Cs2SI4Br2 in I4/mmm by LDA => calculated band gap 0.3 eV